Computed values

Q: What does DFT-r2SCAN give for Al4DyNi (Cmcm, no. 63)?
A: The average net Bader charge per Dy atom is 1.37 e, the average net Bader charge per Ni atom is -3.71 e and the average net Bader charge per Al atom is 0.58 e.